Computed values

When the gas-phase dissociative ionization e⁻ + InCl2(iPr-amd) → InCl2⁺ + iPr-amd + 2 e⁻ (iPr-amd: N,N'-diisopropylacetamidinato) is calculated with ωB97M-V//ωB97X-D3(BJ) (remark: not checked against measurements), the thermochemical threshold at 0 K is 11.78 eV.
When the gas-phase dissociative electron attachment e⁻ + AlMe2(CH2tBu) → AlMe2 + CH2tBu⁻ is calculated with CCSD(T)//ωB97X-D3(BJ) (remark: not checked against measurements), the thermochemical threshold at 0 K is 3.26 eV.